Calculated properties

molybdite (MoO3), P_{i} center | DFT-HSE06 (remark: this charge state isn't settled) | distance from the P atom to its nearest neighbour, O (charge -3) 1.55 Å